DFT results

ordered Zr0.5Ti0.5 [P-3m1, #164]
functional: r2SCAN
D(E) averaged from about 0.2 eV below to about 0.2 eV above E_F: 0.861 states/eV per atom
mean Fermi speed: 2.844 10⁵ m/s